Computed values

r2SCAN meta-GGA predicts that zinc at the gallium position (ZnGa) in zinc-blende GaAs (in the q = -1 charge state) has a Zn displacement from the ideal lattice site of 0.00 Å.
r2SCAN meta-GGA predicts that zinc at the gallium position (ZnGa) in beta-Ga<sub>2</sub>O<sub>3</sub> (C2/m, monoclinic) (fourfold-coordinated (tetrahedral) Ga site, net charge -1) has a Zn displacement from the ideal lattice site of 0.01 Å.
r2SCAN meta-GGA gives zinc at the gallium position (ZnGa) in 3C-GaP (in the q = -1 charge state) a Zn displacement from the ideal lattice site of 0.00 Å.
r2SCAN meta-GGA gives zinc at the gallium position (ZnGa) in hexagonal GaN (in the q = -1 charge state) a Zn displacement from the ideal lattice site of 0.01 Å.
r2SCAN meta-GGA predicts that zinc at the silicon position (ZnSi) in beta-Si<sub>3</sub>N<sub>4</sub> (in the q = -2 charge state) has a Zn displacement from the ideal lattice site of 0.06 Å.
r2SCAN meta-GGA gives zinc at the aluminum position (ZnAl) in zinc-blende AlP (F-43m, cubic) (in the q = -1 charge state) a Zn displacement from the ideal lattice site of 0.00 Å.